Calculated properties

- beta-silicon nitride (P63/m, hexagonal), missing N atom neighboring a Mg atom occupying a Si lattice site, charge 0, spin 1/2, on the N site with 3 Si at a mean 1.73 Å, about Cs symmetry, nucleus: N with 3 Si at 1.69 to 1.76 Å, 1.69 Å from the atom with the most spin, mean of 2 alike: r2SCAN on HSE06 geometries (remark: this charge is never the stable one) ¹⁴N quadrupole coupling constant e²qQ/h -2.22 MHz, spin density integrated over the atom's Voronoi cell 0.027 electrons
- wurtzite aluminum nitride (P63mc, hexagonal), missing Al atom neighboring a B atom occupying an Al lattice site, charge 0, spin 3/2, about C1 symmetry, nucleus: N with 3 Al at 1.86 to 1.88 Å, 3.76 Å from the atom with the most spin: r2SCAN on HSE06 geometries ¹⁴N quadrupole coupling constant e²qQ/h 4.40 MHz, spin density integrated over the atom's Voronoi cell 0.661 electrons